Calculated properties

Task: estimate the PBEsol on r²SCAN+rVV10 geometries result for a free-standing (001) film of 6 cation layers cut from polar orthorhombic (Pca21) ZrO2 (polar axis c, 1×2 cell, with 2 × (OH⁻ added on the positive face and H⁺ added on the negative face), doped with 1 Hf for Zr per 53 Å² cell, dopants in the outermost cation layer at the polarization's positive face) (remark: not checked against measurements).
Answer: solution energy (taking up monoclinic HfO2 and giving off monoclinic ZrO2) 0.022 eV per Hf